Calculated properties

amorphous oxide with a metal composition of In:Ga:Zn = 4:2:3, Zn atom (bonded to 4 O; to 3 O without the defect; 2.46 Å from the defect) at interstitial H (charge -1; as a hydroxyl; nearest metals Ga at 2.4 Å, Zn at 2.5 Å, Ga at 2.8 Å, Ga at 2.9 Å and In at 3.0 Å) by r2SCAN (remark: such values missed their lab check; a learned potential made the glass; it may ionize in a larger cell; metals trap two of the electrons, and in HSE06 such forms are almost never as stable as charge +1; includes a lasting rearrangement of the glass) => ⁶⁷Zn quadrupolar coupling constant C_Q -27.2 MHz, electric field gradient asymmetry parameter 0.24
the reaction Al(N(CH3)2)F* → AlF* + N(CH3)2* on Al/Ir-terminated IrAl(110) by rev-vdW-DF2 (remark: this method missed its lab check) => Ea from the adsorbed reactant 0.78 eV
NbCl5 on a Si(100)-(2×1) slab whose dimer atoms each carry one Cl, coverage 0.85 × 10¹⁴ cm⁻², molecular state by HSE06-D3//r2SCAN+rVV10 (remark: not checked against measurements) => adsorption energy, negative when adsorption is favourable -0.49 eV
Sn-adatom defect on free-standing monolayer SnSe in the puckered phase by dielectric-dependent range-separated hybrid r2SCAN => most stable charge state for EF at midgap 0.00 e, maximum stable defect charge q_max 2 e, q_min (stable charge states) -2 e